{"formula": "amorphous Al₂O₃ surface with OH at an areal density of 7.2 nm⁻²", "case": "C atom (bonded to 4 C; one of 2 alike) of intact adsorbed 2,2,6,6-tetramethyl-3,5-heptanedione (enol), coverage 0.45 per nm²", "xc": "r²SCAN+rVV10", "remark": "one small patch, and a learned potential made the glass; the surface is metastable, as it has a lower form", "smallest bonded C–C distance [Å]": 1.52, "upper end of the C–C bond-length range [Å]": 1.54, "height relative to the topmost heavy atom of the surface before adsorption [Å]": 1.9}
{"formula": "CSi", "sg": "F4̄3m", "case": "missing carbon atom in the carbon-terminated core of the 30° Shockley partial, Burgers vector 1/6⟨112⟩, line along ⟨110⟩, glide plane (111), core structure: glide set, with its core atoms paired along the line, one defect per 12.3 Å of line", "xc": "HSE06 on r²SCAN geometries", "remark": "the same calculation in r2SCAN missed its lab check in Si", "segregation energy from the bulk (charge state +2) to the dislocation core (charge state +1), Fermi level at mid-gap, sign chosen so that positive means attraction [eV]": 2.37, "segregation energy to the dislocation for charge state +1, sign chosen so that positive means attraction [eV]": 3.01, "segregation energy to the dislocation for charge state 0, sign chosen so that positive means attraction [eV]": 3.56}